Simulation summary

With r2SCAN+rVV10, we obtain for the reaction Zr-O + CH3OH → Zr-OCH3 + H-O of one molecule with one Zr-O bond in ZrO2 in the amorphous state (in the product state for one representative 2.05 Å Zr–O bond, attacked Zr initially coordinated by 6 O, leaving O by 3 Zr at 99° and 125° to that bond) (remark: a learned potential made the glass; other bonds change too; the molecule splits at another bond first) a net Bader charge of the zirconium atom under attack of 2.61 e, a leaving O Bader charge of -1.32 e, a Bader charge of the oxygen from the molecule of -1.22 e and a net Bader charge on the transferring H of 0.64 e.